Simulation summary

DFT-r2SCAN gives In₄AlAs₂Bi₃ [Imm2] a V/N of 32.9 Å^3/atom. PET-OMat-S (machine-learned potential) gives ordered Si₀.₇₅Ge₀.₂₅ [Fm-3m] a V/N of 15.9 Å^3/atom. DFT-HSE06 gives CaMg2SbAs [P3m1] a theoretical electronic band gap of 1.57 eV. MVS gives AgAlS₂ [P3m1] (+3% biaxial strain in the (0001) plane, other dimensions held) a theoretical Eg^dir of 2.790 eV. As measured, unstrained AgAlS2 (chalcopyrite, I-42d) has a band gap of 3.13 eV. DFT-PBEsol predicts that AlB2-type ZrB₂ (+6.75% shear strain between [11-20] and [1-100]) has a lowest ω_opt(Γ) (< 0 if imaginary) of 433.4 cm⁻¹. r2SCAN+SOC predicts that AlB₃P₂As₂ [Cmm2] has a heat of formation of -0.14 eV per atom. DFT (LDA) gives RbMoTeO6 [P312] (-1% uniaxial strain along [0001]) a DOS within ~0.2 eV of EF of 0.213 states/eV per atom. BEEF-vdW predicts that Pd₂CuSn₄ [R-3m] (at 2 GPa) has a DOS within ~0.2 eV of EF of 0.395 states/eV per atom.